First-principles data

At the r2SCAN meta-GGA level, the (100) surface plane of Ni7Ge (Fm-3m) shows a surface energy of 2.33 J m-2.
According to r2SCAN meta-GGA, the (0001) surface plane of GaHf3C2 (P63/mmc) has a surface energy of 2.23 J m-2.
According to r2SCAN+rVV10, the (132) surface plane of AlGa2N3 (Imm2) has a surface energy of 2.42 J m-2.
According to r2SCAN meta-GGA, the (01-12) surface plane of Fe3MnZr2 (R-3m) has a surface energy of 2.41 J m-2.